crystal; symmetry; case; theory; remark; result
β-Ga2O3(010) slab with a fluorinated surface holding 11.6 F per nm²; -; reaction Ga(OCH3)2* + F* → Ga vacancy + GaF(OCH3)2(g) at a top Ga atom (originally bonded to 3 F and 2 O), 1.37 nm² surface cell; HSE06-D3(BJ)//r²SCAN+rVV10; "not checked against measurements; the surface is metastable, as it has a lower form"; desorption energy of the etch product 5.13 eV
hydroxylated (-111) face of monoclinic-phase HfO2 bearing 2.3 terminal and 2.3 bridging OH groups per square nanometer; -; "Hf atom (in C8H20HfN2; bonded to 2 N, and to 4 O of the surface) of the adsorbed product of the step O-H* + O-Hf(NEt2)3* → (O)2Hf(NEt2)2* + HNEt2 (earlier: Hf(NEt2)4 binds at O-H and loses NEt2 as HNEt2), θ = 0.76 nm⁻²"; r²SCAN ΔSCF on r²SCAN+rVV10 geometries; "its lab check passed, but had no case like this; the product may have lower forms; less sure for a transition metal in a compound"; "core-level Hf 4f7/2 binding-energy shift (relative to the substrate's own line) -0.99 eV; initial-state part of the Hf 4f7/2 shift (relative to the substrate's own line) -1.02 eV; final-state (screening) part of the Hf 4f7/2 shift (relative to the substrate's own line) 0.03 eV"
ferroelectric lithium tantalate; #161; Hf at the Ta position (HfTa); r²SCAN with HSE06 band edges; this method missed its lab check; lowest stable charge -1 e
aqueous-phase Si–N bond cleavage by H2O in the silicon nitride model cluster Si(OH)3-NH2; -; 3 additional explicit water molecules, pure water, associative mechanism; ωB97M-V/C-PCM//B3LYP-D4; this method missed its lab check; "Gibbs energy of the reactant complex relative to the separated reactants (25 °C) 8.8 kJ/mol; Gibbs energy of the first transition state relative to the separated reactants (Si-O forms and 2 H transfers, 25 °C) 53.3 kJ/mol; Gibbs energy of the intermediate relative to the separated reactants (adduct, 25 °C) -4.4 kJ/mol; Gibbs energy of the second transition state relative to the separated reactants (Si-N breaks, 25 °C) 4.2 kJ/mol; Gibbs energy of the product complex relative to the separated reactants (25 °C) -43.3 kJ/mol"